## MgZnGe2As4 (space group P2221)
r²SCAN results
density: 4.70 g/cm³
energy above competing phases: 16 meV/atom
cohesive energy: 3.08 eV/atom

## Cs2KBiF6 (space group Fm-3m)
r²SCAN+rVV10 results
density: 4.85 g/cm³
energy above competing phases: 6 meV/atom
cohesive energy: 3.93 eV/atom

## Hf2As3Se (space group P4mm)
r²SCAN+rVV10 results
density: 9.65 g/cm³
energy above competing phases: 56 meV/atom
cohesive energy: 5.20 eV/atom
states at Fermi level: 0.17 per eV per atom

## CoRe3W (space group Amm2)
r²SCAN results
density: 18.77 g/cm³
energy above competing phases: 180 meV/atom
cohesive energy: 6.90 eV/atom
states at Fermi level: 0.83 per eV per atom

## Ca2PbGe3O9 (space group P-1), no spin
r²SCAN results
density: 5.05 g/cm³
cohesive energy: 5.15 eV/atom

## potassium metaaluminate (space group Pna21)
r²SCAN+rVV10 results
density: 2.84 g/cm³
energy above competing phases: 9 meV/atom
cohesive energy: 5.43 eV/atom

## Zr2ScN3 (space group P63mc)
GGA-PBEsol results
density: 6.45 g/cm³
energy above competing phases: 9 meV/atom
states at Fermi level: 0.15 per eV per atom

## Ni3CuO7 (space group P-1)
r²SCAN results
density: 5.16 g/cm³
energy above competing phases: 63 meV/atom
cohesive energy: 4.25 eV/atom

## Ti2PbBaO6 (space group P3m1)
r²SCAN results
density: 7.00 g/cm³
energy above competing phases: 11 meV/atom
cohesive energy: 6.09 eV/atom

## AgScO2 (space group P2/c)
r²SCAN results
density: 5.62 g/cm³
energy above competing phases: 102 meV/atom
cohesive energy: 5.54 eV/atom

## Pd2B (space group Pbcn)
r²SCAN results
density: 9.74 g/cm³
cohesive energy: 5.06 eV/atom
states at Fermi level: 0.262 per eV per atom
expt.: Pd2B (orthorhombic, Pnnm): density 9.93 g/cm³ (theoretical density)

## SnInCd2Ba (space group P4/nmm)
r²SCAN results
density: 6.75 g/cm³
energy above competing phases: 50 meV/atom
cohesive energy: 2.40 eV/atom
states at Fermi level: 0.39 per eV per atom

## Sn2Au3Si3P6 (space group I-43m)
r²SCAN results
density: 6.60 g/cm³
energy above competing phases: 7 meV/atom
cohesive energy: 3.81 eV/atom

## Y3Se4 (space group Cmmm)
r²SCAN+rVV10 results
density: 5.19 g/cm³
energy above competing phases: -4 meV/atom
cohesive energy: 5.59 eV/atom
states at Fermi level: 0.24 per eV per atom

## FeCoNi2 (space group I4/mmm)
r²SCAN results
density: 8.87 g/cm³
energy above competing phases: 27 meV/atom
cohesive energy: 4.77 eV/atom
states at Fermi level: 0.58 per eV per atom

## RhOs3SrB4 (space group P2)
r²SCAN results
density: 11.54 g/cm³
energy above competing phases: 35 meV/atom
cohesive energy: 6.58 eV/atom
states at Fermi level: 0.48 per eV per atom